Computed values

Formula  Symmetry  Functional  Volume [Å³/atom]
Sn2SbI  P4/mmm, No. 123  PET-MAD-S 1.6 (machine-learned potential)  33.0